Calculated properties

RhCl(CO)2 on the (111) surface of rhodium precovered with 11.9 aluminum atoms per nm², slab area 1.01 × 10⁻¹⁴ cm² per cell / rev-vdW-DF2 (remark: a bond is so stretched that an adsorbate may be little more than its pieces; an adsorbed state may be short-lived; it may split as it lands; the search may have missed a lower arrangement of the layer) / nearest-neighbour Rh_ads–Al_surf distance: 2.50 Å / nearest-neighbour Cl_ads–Al_surf distance: 2.22 Å / r_max(Rh–C), adsorbate-internal bonds: 1.93 Å / C–O bond length in the adsorbate: 1.15 Å